Simulation summary

Task: estimate the rigid-ion Morse (force field) result for orthorhombic CoZnSiO4 in Imma.
Answer: lowest zone-center optical phonon frequency (negative if imaginary) -143.8 cm-1

Task: estimate the GGA-PBE result for trigonal ordered Ge0.625Si0.375 in P3m1 (-3.6% axial strain in the [0001] direction).
Answer: lowest zone-center optical phonon frequency (negative if imaginary) 47.87 cm-1

Task: estimate the PET-MAD-S 1.6 (machine-learned potential) result for AuCu3-type ThSn3 in Pm-3m (-1% biaxial strain in the (001) plane).
Answer: lowest zone-center optical phonon frequency (negative if imaginary) 60.92 cm-1

Task: estimate the MACE-MPA-0 (machine-learned potential) result for monoclinic In4GeO8 in C2/m.
Answer: lowest zone-center optical phonon frequency (negative if imaginary) -49.65 cm-1

Q: What does PET-OMat-S (machine-learned potential) give for tetragonal Cu3In4 in I4/mmm?
A: The lowest zone-center optical phonon frequency (negative if imaginary) is -25.22 cm-1.

Task: estimate the MACE-MPA-0+D3(BJ) (machine-learned potential) result for cinnabar-type HgO (ε_biax = -1.5% in the (0001) plane).
Answer: lowest zone-center optical phonon frequency (negative if imaginary) 42.90 cm-1

Task: estimate the GGA-PBE result for a 2D slab of CuAlI4 (biaxially strained in plane by -0.5%).
Answer: lowest zone-center optical phonon frequency (negative if imaginary) -30.78 cm-1

Q: What does GGA-PBEsol give for cubic Mg3P2 in Pn-3m?
A: The lowest zone-center optical phonon frequency (negative if imaginary) is -40.63 cm-1 and the birefringence Δn (ne − no) is 0.000.

Q: What does PET-OMat-S (machine-learned potential) give for trigonal Ir3CoAl6 in P3m1?
A: The lowest zone-center optical phonon frequency (negative if imaginary) is 68.58 cm-1.

Task: estimate the PET-OMAD-S (machine-learned potential) result for rhombohedral Y2Sc2AlN5 in R3m.
Answer: lowest zone-center optical phonon frequency (negative if imaginary) 101.9 cm-1

Q: What does MACE-MPA-0 (machine-learned potential) give for ScCa2TaO6 in Pmm2?
A: The lowest zone-center optical phonon frequency (negative if imaginary) is 66.99 cm-1.

Q: What does rev-vdW-DF2 give for 3R-TaS2?
A: The lowest zone-center optical phonon frequency (negative if imaginary) is 226.0 cm-1.